substitutionally doped 2H-WSe₂ (P63/mmc, Sb on Se, site fraction 6.25%, N_Sb = 2.0×10²¹ cm⁻³), neutral dopants periodically arranged in the layered bulk, cell fixed to the undoped r2SCAN+rVV10 one, spin-orbit interaction omitted by HSE06 on r²SCAN+rVV10 geometries (remark: not checked against measurements) → energy of the conduction valley at 0.25 of the way from K to H relative to the band edge (undoped host) 0.259 eV, change on doping in the energy of the conduction valley at 0.25 of the way from K to H relative to the band edge 0.061 eV, depth of the valence valley at K below the valence band edge (undoped host) 0.192 eV